First-principles data

Compound & System & Functional & Result \\
\hline
gaseous AgCl(C2H4) & name: chloro(ethylene)silver & ωB97X-D3(BJ) & Hirshfeld charge on Ag 0.34 e; Hirshfeld charge on Cl -0.45 e; q$_{Hirshfeld}$(C2H4) 0.11 e \\
gaseous AgCp & name: (cyclopentadienyl)silver & ωB97X-D3(BJ) & Hirshfeld charge on Ag 0.44 e; net Hirshfeld charge on the C₅H₅ ligand -0.44 e \\
gaseous Ag(OH)⁺ & doublet, cation of: hydroxosilver & ωB97X-D3(BJ) & Hirshfeld charge on Ag 0.80 e; Hirshfeld charge on the hydroxyl group 0.20 e; Hirshfeld ρ$_{s}$(Ag) 0.02; unpaired spin population on the hydroxyl ligand from Hirshfeld analysis 0.98 \\
gaseous Ag(allyl) & name: (allyl)silver & ωB97X-D3(BJ) & Hirshfeld charge on Ag 0.28 e; net charge on the allyl group from Hirshfeld population analysis -0.28 e \\
gaseous Ag(MeCp) & name: (methylcyclopentadienyl)silver & ωB97X-D3(BJ) & Hirshfeld charge on Ag 0.37 e; methylcyclopentadienyl ligand charge (Hirshfeld) -0.37 e \\